First-principles data

According to r2SCAN on r2SCAN+rVV10 geometries, a surface Hf atom (bonded to 5 O and N, and to O of the adsorbate; 1.2 Å below the adsorbate-free surface's top heavy atom) beside intact adsorbed EtOH on monoclinic HfO2(001) after amination, with bridge-bonded NH2 at 3.8 nm⁻² and bridge-bonded OH at 3.8 nm⁻² (coverage 0.95 per nm²) (remark: the surface is metastable, as it has a lower form) has a ground-state Bader charge of Hf of 2.61 e and a final-state Bader charge of Hf, including the core-hole charge of 2.75 e.